Simulation summary

| Formula | Case | Method | Remark | Peak interlayer shear stress (out of AbbA CaaC stacking) [MPa] |
|---|---|---|---|---|
| parallel bilayer of GaSe-type AlSe on GaSe sliding from AbbA BccB to AbbA CaaC stacking | registry given bottom first, anions in caps, strained to a shared lattice constant a | r2SCAN+rVV10 | not checked against measurements; the shear stress is rough | 242 |